compound; space group; theory; result
PdMgP; Pnma; DFT (r2SCAN); "volumetric mass density 5.72 g/cm3; ΔE vs. competing phases 61 meV atom⁻¹; cohesive energy 3.71 eV per atom; electronic DOS g(EF) 0.40 per eV per atom"
Ti2LiCl6; Fdd2; DFT (PBE); magnetization M 0.33 μB per atom